DFT results

Within r2SCAN+rVV10, BaLa2O4 [Cmc21] is found to have an energy of formation of -3.39 eV/atom.
The (001) surface of SrCa2Ni3Ir3 [C2] was studied in r²SCAN, where its work function equals 2.27 eV.